Simulation summary

formula & symmetry & theory & wavelength (dip in reflectance) [nm] & reflectance (dip in reflectance) [%] \\
\hline
GdTl & P4/mmm & r²SCAN & 690 & 51 \\